Calculated properties

Task: estimate the r2SCAN-L result for Sr3NiAs2O9 [P-3m1] (on the lattice of Sr3NiSb2O9).
Answer: calculated E_gap 0.0 eV

Task: estimate the DFT-HSE06 result for PdNiIn₂Bi [P3m1].
Answer: calculated E_gap 0.0 eV

Q: What does DFT-HSE06 give for ordered Hg₀.₂₅Zn₀.₇₅S [P3m1] (+2% equibiaxial strain in (0001), other strain components zero)?
A: The calculated E_gap is 1.8 eV.

Q: What does DFT-HSE06 give for Ti₃V₃C₄ [P3m1]?
A: The calculated E_gap is 0.0 eV.

Q: What does AM05 give for D019 Ti3In [P63/mmc] (+0.5% uniaxial strain along [1-100])?
A: The calculated E_gap is 0.0 eV.

Task: estimate the DFT-HSE06 result for YScAlIn₃Te₆ [C2] (C2 ordering, 47% unlike pairs).
Answer: calculated E_gap 1.0 eV

Q: What does PBEsol+DMFT give for HfTiGe₂O₈ [I4̄]?
A: The calculated E_gap is 3.9 eV.

Task: estimate the DFT-HSE06 result for TlH₂N [P2₁/m] (+1.5% equibiaxial strain in (001), other strain components zero) (remark: doubtful: a control may not isolate what it is meant to, or may not be quite as described).
Answer: calculated E_gap 1.4 eV

Task: estimate the HSEsol result for WTa₃Te₈ [P6̄m2].
Answer: calculated E_gap 0.0 eV

Q: What does DD-r2SCANH give for Al₂BAs₃ [Imm2]?
A: The calculated E_gap is 1.5 eV.

Q: What does r2SCAN+D3(BJ) give for C₄H₆N₄O₃S₂ [P1̄] ((100)-plane biaxial strain: -0.5%)?
A: The calculated E_gap is 3.6 eV.

Task: estimate the DFT-HSE06 result for Sr₂HfZrF₁₂ [C222] (lattice parameters set to Ba₂HfZrF₁₂ values).
Answer: calculated E_gap 8.6 eV

Task: estimate the DFT-r2SCAN result for Mn₄FePt₃ [Pmmm].
Answer: calculated E_gap 0.0 eV

Task: estimate the evGW@r2SCAN result for ordered Ba₀.₇₅Ca₀.₂₅S [Pmma].
Answer: calculated E_gap 3.9 eV

Q: What does DFT-HSE06 give for HgGa₄As₄Se [R3m] (+3.6% [11̄00] uniaxial strain, lateral dimensions fixed)?
A: The calculated E_gap is 0.7 eV.

Task: estimate the r2SCAN-L result for Ni₃GeS₄ [Pc].
Answer: calculated E_gap 0.0 eV

Q: What does DFT-HSE06 give for TiMoS₂Te₂ [P6̄m2]?
A: The calculated E_gap is 0.0 eV.

Q: What does optB88-vdW give for In₄Sn₃PbTe₄ [Pm] (lattice parameters set to In₄PbGe₃Te₄ values)?
A: The calculated E_gap is 0.0 eV.

Task: estimate the DFT-PBEsol result for RuW₃Ni₂Cu₂Al₈ [Fmmm].
Answer: calculated E_gap 0.0 eV

Q: What does LAK give for Mg₆BiSbN [F4̄3m]?
A: The calculated E_gap is 0.0 eV.

Task: estimate the DFT-PBEsol result for MgLaScO₄ [Aem2].
Answer: calculated E_gap 3.4 eV

Task: estimate the DFT-HSE06 result for Ag2HgSiS4 [Pmn21] (-1.5% biaxial strain in the (001) plane).
Answer: calculated E_gap 1.7 eV

Q: What does PBEsol+DMFT give for FeMnPt₃Ni [P4mm] (at a pressure of 6 GPa) (remark: not the ground state)?
A: The calculated E_gap is 0.0 eV.

Q: What does SG4 give for Ti₃Fe₂Pd [P4/mmm] ((001)-plane biaxial strain: +2%)?
A: The calculated E_gap is 0.0 eV.

Task: estimate the v2-sregTM result for ZrIr2Au [P4/mmm] (+1% uniaxial strain along [001]).
Answer: calculated E_gap 0.0 eV

Q: What does DFT-r2SCAN give for Rh3Cu5 [I-4m2]?
A: The calculated E_gap is 0.0 eV.

Q: What does HISS give for V₅Ge [P6̄2m] (lattice parameters set to Ti₅Ge values)?
A: The calculated E_gap is 0.0 eV.

Q: What does PBEsol+DMFT give for Fe₃B (triiron boride) [Pnma] ((010)-plane biaxial strain: -1%)?
A: The calculated E_gap is 0.0 eV.

Q: What does DFT-PBEsol give for ZnTe (zinc telluride) [P6₄22] ((112̄0)-plane biaxial strain: -2.4%)?
A: The calculated E_gap is 0.4 eV.
In the lab, unstrained ZnTe (phase not stated) shows a band gap of 2.26 eV (300 K, direct; zincblende and wurtzite not distinguished).

Task: estimate the TM result for Ba₂CuO₂F₂ [I4/mmm] (at a pressure of 2 GPa).
Answer: calculated E_gap 0.0 eV

Task: estimate the DFT-HSE06 result for WMo₂Ni [R3̄m] (lattice parameters set to NbMo₂Ni values).
Answer: calculated E_gap 0.0 eV

Q: What does OFR2 give for Co₃Ga [Pm3̄m] ((001)-plane biaxial strain: -2%)?
A: The calculated E_gap is 0.0 eV.